| Formula | System | Method | Remark | Result |
|---|---|---|---|---|
| silver (100) surface, bare before adsorption, with 3.0 × 10¹⁴ F atoms/cm² adsorbed | reaction 1/2 F2(g) → F(surface), simulation cell with a 1.33 nm² cross-section parallel to the surface | RPBE//r²SCAN+rVV10 | r2SCAN+rVV10 missed its lab check | average ΔE of reaction over the coverage range from zero to the present coverage -2.33 eV; mean differential reaction energy over the coverage step from 0.8 per nm² to this coverage -2.34 eV |
| the reaction H2O* → OH* + H* on Ru(0001) precovered with 3.1 Me-amd per nm² | 1.59 nm² cell, Me-amd: N,N'-dimethylacetamidinate | harmonic transition-state theory on r²SCAN+rVV10//rev-vdW-DF2 | the same calculation in rev-vdW-DF2 missed its lab check on clean surfaces' barriers; any barrier to entering the layer is left out | decadic logarithm of the reactive sticking coefficient at 300 °C in the absence of blocking by the layer -1.4 |